Q: What does optB88-vdW//rev-vdW-DF2 give for *Al(CH3)2 + *RhCl3 → *Al(CH3)2Cl + *RhCl2 on the mixed Al/Rh-terminated RhAl(110) surface (remark: the same calculation in rev-vdW-DF2 missed its lab check; close to its periodic image, so may depend on the cell's size; no saddle, as the path falls straight to the products)?
A: The barrier along the proposed path, relative to the separately adsorbed reactants is 0.03 eV.

Q: What does optB88-vdW//rev-vdW-DF2 give for the step in which adsorbed Hf(NH)F3 and adsorbed H react to give adsorbed Hf(NH)F2 and adsorbed HF on Hf/N-terminated HfN(100) (remark: the same calculation in rev-vdW-DF2 missed its lab check; freeing the products takes more than this barrier; a much lower path may exist; no saddle, and the path may rise further; a reactant or product has no intact minimum)?
A: The barrier along the proposed path, relative to the separately adsorbed reactants is 3.21 eV.

Task: estimate the RPBE//rev-vdW-DF2 result for the step ScBr2* + H* -> ScBr* + HBr* over Sc/Si-terminated ScSi(010), axes c < a < b (remark: no saddle, and the path may rise further; the top lies below the separated reactants or products).
Answer: barrier along the proposed path, relative to the separately adsorbed reactants 3.04 eV